First-principles data

Crystal & Symmetry & System & Theory & Remark & Result \\
\hline
As-doped wurtzite Al0.67Sc0.33N (4.17% anion substitution) & - & cell and ions relaxed to zero stress, one Al32Sc16N46As2 SQS cell, single ferroelectric domain & r2SCAN+rVV10 & not checked against measurements & elastic constant C11 298 GPa; elastic constant C12 146 GPa; elastic constant C13 118 GPa; elastic constant C33 240 GPa; elastic constant C44 92 GPa \\
AuAl & P21/m & Al-rich by 0.2 at.%, β = 92° & r2SCAN + transition-state theory with r2SCAN vibrations & this method missed its lab check on diffusion in compounds; a lower path may exist & Arrhenius activation energy at 300 °C of the net-transport (not tracer) diffusivity of Au (across (001)) 1.63 eV; log10 of the net-transport (not tracer) diffusivity of Au in cm²/s at 100 °C (across (001)) -24.4; log10 of the net-transport (not tracer) diffusivity of Au in cm²/s at 300 °C (across (001)) -16.9; log10 of the net-transport (not tracer) diffusivity of Au in cm²/s at 400 °C (across (001)) -14.7; net-transport D_0 of Au normal to (001) 0.003 cm²/s; activation volume of the net-transport (not tracer) diffusivity of Au (across (001)) 0.84 atomic volumes \\
wurtzite-type GaN with Sc substituting 33.3% of the cations in c-axis-oriented columns & - & Ga32Sc16N48 cell at zero stress, uniform ferroelectric switching through the h-BN-like structure & r2SCAN & not checked against measurements & polarization reversal barrier 223.7 meV per formula unit; energy of the polarization-reversed state with respect to the starting state, for a fixed dopant arrangement -0.1 meV per formula unit \\
beta-Ga2O3 & C2/m & Co at the Ga position (Co_Ga), q = -1, S = 3/2, 6-fold coordinated Ga site with a mean O–Ga distance of 2.00 Å, approximate Cs symmetry & r2SCAN on HSE06 geometries & - & N↑ − N↓ summed over all Co atoms 2.68 electrons; N↑ − N↓ summed over all Ga atoms 0.02 electrons; N↑ − N↓ summed over all O atoms 0.30 electrons \\
bare α-Al2O3(0001) slab & - & band of the rock of CH3 bonded to Si (mixed with the antisymmetric Si-C stretch of CH3 bonded to Si; the 2nd highest in wavenumber of 3 such; 2 modes per cell) at the reacting site after the step SiMe3(NMe2) → SiMe3* + NMe2*, simulation cell of 1.4 nm² & PBEsol & not checked against measurements; the product may have lower forms & infrared band strength per cell for out-of-plane polarisation 0.4 km/mol \\
loss of one H atom from adsorbed CH2CHCH to the Cu(111) surface, leaving CHCHCH* and H* & - & - & harmonic transition-state theory on optB88-vdW//rev-vdW-DF2 & the same calculation in rev-vdW-DF2 missed its lab check on barriers & log10 of the rate constant of the forward reaction in s⁻¹ at 200 °C 2.8; log10 of the rate constant of the forward reaction in s⁻¹ at 300 °C 4.6; log10 of the rate constant of the forward reaction in s⁻¹ at 400 °C 5.9; log10 of the backward rate constant in site⁻¹ s⁻¹ at 300 °C and unit coverages 8.1 \\
amorphous HfO2 with 6.7 OH per 100 Å² of surface & - & reaction O-H* + MoCl5 → O-MoCl4* + HCl at a full inhibitor layer of butanethiol (bound by BuSH + OH* → C4H9S* + H2O; 3.3 per nm²), at a gas pressure of 10 Pa, in a 1.19 nm² simulation cell & transition-state theory on HSE06-D3(BJ)//r2SCAN+rVV10 & not checked against measurements; from a constrained structure, not a true saddle; one patch of a glass that a learned potential made; the products lie above the transition state; with estimated vibrations & log10(k/s⁻¹) from the adsorbed state at 400 °C 1.6 \\
amorphous mixed oxide of indium, gallium and zinc in the atomic proportions 1:3:2 & - & Ga atom (bonded to 4 O; 3.95 Å from the defect) at interstitial H (charge -1; as a hydroxyl; nearest metals Zn at 2.6 Å, In at 2.6 Å, In at 2.7 Å, Ga at 3.0 Å and Ga at 3.1 Å) & r2SCAN & such values missed their lab check; a learned potential made the glass; metals trap two of the electrons, and in HSE06 such forms are almost never as stable as charge +1 & quadrupole interaction constant C_Q of the ⁷¹Ga nucleus -23.6 MHz; electric-field-gradient (EFG) asymmetry η 0.41 \\
C on N's site in free-standing monolayer ZrNCl (β) & - & - & HSE06 & one charge is never the lowest in HSE06 (negative U); such values missed their lab check & (0/+1) charge transition level above the VBM 1.59 eV; (0/+1) charge transition level below the CBM 1.30 eV; charge-state transition energy E(+1/0) on the absolute vacuum scale -5.84 eV; (−1/0) charge transition level above the VBM 1.35 eV; (−1/0) charge transition level below the CBM 1.54 eV; charge-state transition energy E(0/-1) on the absolute vacuum scale -6.08 eV \\
gaseous Ru(acac)3 & - & name: tris(acetylacetonato)ruthenium & binary-encounter-Bethe (BEB) theory on Hartree-Fock orbitals with an ωB97M-V threshold & not checked against measurements; Hartree-Fock's electronic state may differ from DFT's & 8 eV total electron ionisation (EI) cross-section 0.280 Å²; 10 eV total electron ionisation (EI) cross-section 1.12 Å²; 12 eV total electron ionisation (EI) cross-section 2.42 Å²; 15 eV total electron ionisation (EI) cross-section 5.46 Å²; 20 eV total electron ionisation (EI) cross-section 14.3 Å²; 30 eV total electron ionisation (EI) cross-section 28.9 Å² \\
non-crystalline InGaZnO4 formed by cooling at 270 kelvin per picosecond & - & Zn atom (bonded to 3 O and 1 H; to 4 O without the defect; 1.83 Å from the defect) at an O vacancy holding two H (charge 0; as two H on metals; the missing O was bonded to 1 In, 1 Ga and 2 Zn; nearest metals Ga at 1.9 Å, Zn at 2.1 Å, Zn at 3.1 Å, In at 3.3 Å and In at 3.4 Å) & LAK on r2SCAN geometries & such values missed their lab check; a learned potential made the glass; includes a lasting rearrangement of the glass & electric quadrupole interaction constant C_Q(⁶⁷Zn) -22.3 MHz \\
clean NiAl(110) & - & surface Ni atom (bonded to 6 Al and 4 Ni, and to Hf of the adsorbate; 0.1 Å below the adsorbate-free surface's top heavy atom) beside intact adsorbed Hf(NMe2)4, θ = 1.08 nm⁻² & r2SCAN ΔSCF on r2SCAN+rVV10 geometries & its lab check passed, but had no case like this & nickel 2p3/2 electron binding energy below the Fermi level after calibration against a single experimental peak 853.04 eV; Ni 2p3/2 binding energy shift relative to the substrate peak 0.17 eV; ΔBE_initial(Ni 2p3/2) vs. substrate peak 0.14 eV; Ni 2p3/2 final-state shift vs. the substrate line 0.03 eV \\
O vacancy with added H near the amorphous HfO2/amorphous InGa3Zn2O8 interface & - & 2.0 Å deep in a-HfO2, measured from interface 1 & HSE06 & one site in one model & net spin moment, q = +1 0.00 μ_B; H–Hf bond length, the shortest bond of the H atom, in charge state +1 2.106 angstrom; IAO-based partial atomic charge on H at total charge +1 -0.31 e \\
gas-phase reaction Zr(NMe2)3(OMe) → ZrH(NMe2)3 + HCHO & - & - & ωB97M(2)//PBE0-D3(BJ) & not checked against measurements & ΔH_rxn at 298 K 250.3 kJ mol⁻¹ \\
amorphous In-Ga oxide (In:Ga = 2:1) & - & O atom (bonded to 3 In and 1 Ga at 1.87 to 2.64 Å), defect-free, quenched sample 2 & LAK on r2SCAN geometries & such values missed their lab check; a learned potential made the glass & ¹⁷O quadrupolar coupling constant C_Q 3.10 MHz \\
an O vacancy near the interface of SiO2 on the polar faces of GaN & - & 0.7 Å into the amorphous SiO2 from interface 1, the Ga face, (0001), of GaN against SiO2 & r2SCAN & one site in one model; a metastable level in HSE06; the same calculation in HSE06 missed its lab check & E_t − E_v (+2/+1), GaN 1.37 eV; E_t − E_v (+1/0), GaN 0.98 eV \\